Q: What does PET-OMat-S+D3(BJ) (machine-learned potential) give for In$_2$SeS (Pm)?
A: The formation energy is -0.54 eV atom⁻¹.

Task: estimate the SevenNet-0 (machine-learned potential) result for Ca₂RuSnO₆ (No. 87).
Answer: formation energy -1.96 eV atom⁻¹

Task: estimate the DFT (PBE) result for Sr$_2$Mn$_6$Si$_5$ (I4/mmm).
Answer: formation energy -0.25 eV atom⁻¹

Q: What does PBE+U give for SrGdBi$_3$ (Pnna)?
A: The formation energy is -0.66 eV atom⁻¹.

Task: estimate the DFT-LDA result for ZrSiGe$_2$ (Amm2).
Answer: formation energy -0.14 eV atom⁻¹

Task: estimate the PBE+rVV10L result for Ru$_2$GeSi (P2$_1$) (remark: doubtful: it includes the strain energy of another functional's geometry).
Answer: formation energy -0.45 eV atom⁻¹

Q: What does MACE-MPA-0+D3(BJ) (machine-learned potential) give for Si$_3$GeO$_8$ (C2)?
A: The formation energy is -2.69 eV atom⁻¹.

Q: What does PW91 give for Y$_6$ScGaN$_8$ (P2/m) (remark: doubtful: it includes the strain energy of another functional's geometry)?
A: The formation energy is -1.52 eV atom⁻¹.

Q: What does r2SCAN meta-GGA give for Sr$_2$BiNbO$_6$ (Amm2)?
A: The formation energy is -2.57 eV atom⁻¹.

Task: estimate the DFT (PBEsol) result for In$_4$AlSbAs$_4$ (Cm).
Answer: formation energy -0.20 eV atom⁻¹

Q: What does DFT (PBEsol) give for TaP$_2$ (tantalum diphosphide) (C2/m)?
A: The formation energy is -0.78 eV atom⁻¹.

Q: What does DFT (PBE) give for OsNi$_2$Sn$_7$ (Fmm2)?
A: The formation energy is -0.03 eV atom⁻¹.

Q: What does SevenNet-l3i5 (machine-learned potential) give for Nb$_3$V$_3$As$_2$ (R32)?
A: The formation energy is -0.34 eV atom⁻¹.

Q: What does revTPSS give for Li$_2$Sr$_2$Mg$_2$O$_5$ (P$\bar{3}$m1) (remark: doubtful: it includes the strain energy of another functional's geometry)?
A: The formation energy is -2.38 eV atom⁻¹.

Q: What does DFT (PBE) give for γ-In2Se3 (P61) (remark: doubtful: it includes the strain energy of another functional's geometry)?
A: The formation energy is -0.51 eV atom⁻¹.
When In2Se3 (phase not stated) is measured, the formation enthalpy is -82 kcal/mol (298 K).

Task: estimate the DFT (PBE) result for NbW (Pm-3m).
Answer: formation energy -0.04 eV atom⁻¹

Q: What does PBE+D3(BJ) give for Ga$_2$B$_2$N$_3$P (P3m1)?
A: The formation energy is -0.13 eV atom⁻¹.

Q: What does r2SCAN meta-GGA give for Hf$_2$ZrTi$_2$N$_5$ (R$\bar{3}$m) (remark: doubtful: it includes the strain energy of another functional's geometry)?
A: The formation energy is -1.95 eV atom⁻¹.

Task: estimate the r2SCAN meta-GGA result for MgPbZrHfO$_6$ (I$\bar{4}$) (remark: doubtful: it includes the strain energy of another functional's geometry).
Answer: formation energy -2.99 eV atom⁻¹

Q: What does rev-vdW-DF2 give for AgCu$_2$Sn (F$\bar{4}$3m)?
A: The formation energy is 0.19 eV atom⁻¹.

Q: What does DFT (PBE) give for Ruddlesden-Popper Sr2HfO4 (I4/mmm)?
A: The formation energy is -3.20 eV atom⁻¹.

Task: estimate the PET-OMat-S (machine-learned potential) result for MnTe (manganese telluride) (P6$_3$/mmc) (remark: not the ground state).
Answer: formation energy -0.09 eV atom⁻¹
Experiment gives MnTe (NiAs type, P63/mmc) a formation enthalpy of -111.3 kJ/mol.

Task: estimate the PET-OMat-S (machine-learned potential) result for NiSi (nickel monosilicide) (F$\bar{4}$3m).
Answer: formation energy 0.24 eV atom⁻¹
When NiSi (Pnma) is measured, the formation enthalpy is -20.6 kcal/mol (298 K).

Q: What does MACE-MPA-0+D3(BJ) (machine-learned potential) give for cubic hafnium oxide?
A: The formation energy is -3.75 eV atom⁻¹.
In the lab, HfO2 (monoclinic, P21/c) shows a formation enthalpy of -1144 kJ/mol.